Crystal  Space group  System  Method  Result
Nb2Co3Al  P63/mmc  -  BEEF-vdW  density of electronic states g(E) within roughly 0.4 eV on either side of the Fermi level 1.331 states/eV per atom
CsCl-type uranium monoantimonide  -  As on the Sb site, 1/16 substitution  LDA  density of electronic states g(E) within roughly 0.4 eV on either side of the Fermi level 2.792 states/eV per atom; spin polarization ratio near the Fermi energy 70.24 %; M_tot per cell 40.7 Bohr magnetons; highest spin moment of any atom 2.162 Bohr magnetons